Simulation summary

## BaAgCuPb2 (P4/nmm, #129)
hybrid DFT (HSE06) results
lowest optical phonon at the zone centre (negative if imaginary): 20.74 cm⁻¹

## C7H13Cl2N (P2_12_12_1, #19)
r2SCAN+D3(BJ) results
lowest optical phonon at the zone centre (negative if imaginary): 28.37 cm⁻¹

## LiSr2AgO4 (P4/mmm, #123)
vdW-DF2 results
lowest optical phonon at the zone centre (negative if imaginary): 92.57 cm⁻¹

## SrAuS2 (C2/m, #12)
MACE-MPA-0 (machine-learned potential) results
lowest optical phonon at the zone centre (negative if imaginary): 28.14 cm⁻¹

## MnCo5Ga2 (I4/mmm, #139)
PET-OMat-S (machine-learned potential) results
lowest optical phonon at the zone centre (negative if imaginary): 148.6 cm⁻¹

## Mg2Ni2Ga3 (C2/m, #12)
PET-OMat-S (machine-learned potential) results
lowest optical phonon at the zone centre (negative if imaginary): 92.73 cm⁻¹

## ordered Mg0.75Zn0.25S0.25Te0.75 (R3m, #160)
PET-OMat-S (machine-learned potential) results
lowest optical phonon at the zone centre (negative if imaginary): 30.74 cm⁻¹

## MnCo2Pt5Ni2 (P2/m)
DFT-PBEsol results
lowest optical phonon at the zone centre (negative if imaginary): 54.94 cm⁻¹

## C18H18Br2N2O2 (P-1), at 1 GPa
HSE06+D3(BJ) results
lowest optical phonon at the zone centre (negative if imaginary): 41.64 cm⁻¹

## CBr4N2S3 (Pna2_1, #33)
optB88-vdW results
lowest optical phonon at the zone centre (negative if imaginary): 28.48 cm⁻¹

## Ba2Sc2Sn2O (I4/mmm, #139)
DFT (LDA) results
lowest optical phonon at the zone centre (negative if imaginary): 68.10 cm⁻¹

## V4PbSiN2 (P2/m, #10)
DFT (r2SCAN) results
lowest optical phonon at the zone centre (negative if imaginary): 62.36 cm⁻¹

## Fe2InO (I41/amd)
CHGNet 0.3.0 (machine-learned potential) results
remark: not the ground state
lowest optical phonon at the zone centre (negative if imaginary): -185.1 cm⁻¹

## C52H46O4 (P-1, #2), under an applied pressure of 3 GPa
PET-MAD-S 1.6+D3(BJ) (machine-learned potential) results
lowest optical phonon at the zone centre (negative if imaginary): 36.33 cm⁻¹

## hexagonal CrSi2, ε_[0001] = +1%, uniaxial
DFT (r2SCAN) results
lowest optical phonon at the zone centre (negative if imaginary): 210.2 cm⁻¹

## V10Os (C2/m, #12)
MACE-MPA-0 (machine-learned potential) results
lowest optical phonon at the zone centre (negative if imaginary): 142.7 cm⁻¹